Calculated properties

r-TiAl$_{2}$, -1.6% biaxial strain in the (100) plane; EAM (force field); energy relative to the unstrained cell: 5.105 meV/atom; mean in-plane stress, positive in tension: -3.198 GPa
Ba$_{4}$RhP (C2/m), +0.8% biaxial strain in the (001) plane; MACE-MPA-0 (machine-learned potential); energy relative to the unstrained cell: 0.347 meV/atom; mean in-plane stress, positive in tension: 0.147 GPa